Calculations on Zr3Hf2CN4 [R-3m, #166] with SevenNet-l3i5 (machine-learned potential) yield an elastic tensor component C44 of 149.0 GPa, a Poisson's ratio (Voigt–Reuss–Hill average) of 0.280, a longitudinal acoustic velocity (polycrystalline average) of 6.685 km/s, a speed of sound (shear waves, polycrystal) of 3.694 km/s and a Debye temperature from elastic constants of 532.0 K.
Calculations on Fe3CrO6 [R3, #146] (biaxial ε_∥ = -1%, (0001) plane) with DFT (PBE) yield a net spin moment of 0.20 Bohr magnetons per atom.
Calculations on Li3V3NbO8 [C2/m] with PBE+U yield a density of states within about 0.4 eV of the Fermi energy of 0.132 states/eV per atom, a spin polarization near the Fermi level of -0.59 % and a largest atomic spin magnetic moment of 1.977 μB.
Calculations on Cs2FBr [P4/mmm, #123] with DFT (LDA) yield an effective mass of electrons of 0.39 m_0.
Calculations on GaAl2As3 [I-4m2, #119] (biaxial ε_∥ = +3%, (110) plane) with SevenNet-l3i5 (machine-learned potential) yield a strain energy E_s of 11.42 meV atom⁻¹ and a mean biaxial stress (tension positive) of 2.563 GPa.
With PBE+D3(BJ), we obtain for Bi7AsS4 [P3m1, #156] a volume of 27.3 Å³/atom.
With DFT (PBEsol), we obtain for Pt2Ni3PdSi2 [Pm, #6] an enthalpy of formation of -0.53 eV/atom.
With DFT (r2SCAN), we obtain for an atomically thin sheet of ordered W0.5Mo0.5O3 (isotropic in-plane strain of -1%) a calculated minimum direct band gap of 2.475 eV.